First-principles data

Within PBEsol, an adsorbed Sb 2-mer on clean rutile-type TiO2(110) (lowest-energy geometry found, no chemical reaction with the support) (remark: the same calculation in r2SCAN+rVV10 missed its lab check; depends on the slab's thickness) is found to have a per-atom dissociation energy of the supported cluster into isolated adatoms of 0.54 eV, an adatom detachment energy (one atom, final state an isolated adatom) of 1.08 eV and a mean adsorption energy per atom relative to free atoms (positive = exothermic) of 2.15 eV.
Within r2SCAN+rVV10, Mo6 cluster adsorbed on clean GaN(10-10) (lowest-energy geometry found, no chemical reaction with the support) (remark: this method missed its lab check; the intact adatom is only metastable; a larger cell may hold a lower, longer shape; the flat form isn't level) is found to have a per-atom dissociation energy of the supported cluster into isolated adatoms of 1.48 eV and an adatom detachment energy (one atom, final state an isolated adatom) of 2.08 eV.
Sn_3 supported on the 0.5 ML (2×1) phase of O chemisorbed in the threefold hollows of Mo(110) (lowest-energy geometry found, no chemical reaction with the support) was studied in r2SCAN+rVV10 (remark: this method missed its lab check), where its per-atom dissociation energy of the supported cluster into isolated adatoms equals -0.03 eV, its adatom detachment energy (one atom, final state an isolated adatom) equals -0.09 eV and its mean adsorption energy per atom relative to free atoms (positive = exothermic) equals 3.55 eV.
Within PBEsol, a 4-atom indium cluster supported on β-Si3N4(10-10) bearing 4.5 NH2 and 4.5 NH per square nanometre (lowest-energy geometry found, no chemical reaction with the support) (remark: the same calculation in r2SCAN+rVV10 missed its lab check) is found to have a per-atom dissociation energy of the supported cluster into isolated adatoms of 1.03 eV, a mean adsorption energy per atom relative to free atoms (positive = exothermic) of 1.79 eV and a ΔE of fission into supported clusters of size 2 and 2 of 2.42 eV.
a 3-atom In cluster on bare RuAl(110) (lowest form found, unreacted with the surface) was studied in r2SCAN+rVV10 (remark: this method missed its lab check; the program warned about an electronic state; the slab's magnetism may be an artefact), where its per-atom dissociation energy of the supported cluster into isolated adatoms equals 0.04 eV, its adatom detachment energy (one atom, final state an isolated adatom) equals 0.05 eV and its mean adsorption energy per atom relative to free atoms (positive = exothermic) equals 3.56 eV.
3-atom copper nucleus on α-cristobalite SiO2(101) bearing 4.9 single (non-geminal) silanols per nm² (lowest-energy geometry found, no chemical reaction with the support) was studied in rev-vdW-DF2 (remark: the same calculation in r2SCAN+rVV10 missed its lab check; may include a change of the surface itself; the intact adatom is only metastable), where its per-atom dissociation energy of the supported cluster into isolated adatoms equals 1.13 eV and its adatom detachment energy (one atom, final state an isolated adatom) equals 1.07 eV.
Within r2SCAN+rVV10, cluster of 3 Mg atoms on Al(111) (lowest-energy geometry found, no chemical reaction with the support) (remark: this method missed its lab check; a much lower form may have been missed; the program warned about an electronic state) is found to have a per-atom dissociation energy of the supported cluster into isolated adatoms of 0.25 eV, an adatom detachment energy (one atom, final state an isolated adatom) of 0.48 eV, an energy per atom relative to the bulk metal of 0.33 eV and a mean adsorption energy per atom relative to free atoms (positive = exothermic) of 1.48 eV.
Mn_5 on single-layer WS2 (lowest-energy geometry found, no chemical reaction with the support) was studied in rev-vdW-DF2 (remark: the same calculation in r2SCAN+rVV10 missed its lab check), where its per-atom dissociation energy of the supported cluster into isolated adatoms equals 1.10 eV and its adatom detachment energy (one atom, final state an isolated adatom) equals 1.67 eV.